Formula & Symmetry & Method & Remark & Mixing energy relative to AgPS₃ and AgPTe₃ in the C2/m structure [meV per atom] \\
\hline
Ag₂P₂S₅Te & Cm & DFT-PBE & doubtful: the cell and its end members may not have kept one structure & 12.57 \\